DFT results

crystal & space group & theory & result \\
\hline
Cr6HfP4 & P-6m2, No. 187 & r²SCAN & spontaneous magnetization 0.055 T; spin polarization at the Fermi level -12 % \\
SrPa2F11 & Ibam & r²SCAN & spontaneous magnetization 0.045 T; spin polarization at the Fermi level 100 % \\
ZnAgPd14 & Amm2, No. 38 & r²SCAN & spontaneous magnetization 0.20 T; spin polarization at the Fermi level -58 % \\
MnFe2Ni9 & P4/mmm & r²SCAN & spontaneous magnetization 1.45 T; spin polarization at the Fermi level -38 % \\
U3CaBa4O12 & C2/m, No. 12 & r2SCAN+U & spontaneous magnetization 0.14 T \\
CoNiAsO6 & P-31c, No. 163 & r2SCAN+U & spontaneous magnetization 0.55 T; spin polarization at the Fermi level -100 % \\
KNiAu3C6N6 & P312, No. 149 & r²SCAN & spontaneous magnetization 0.076 T \\
Pd2NiCr & P4/mmm, No. 123 & r²SCAN & spontaneous magnetization 0.15 T; spin polarization at the Fermi level -33 % \\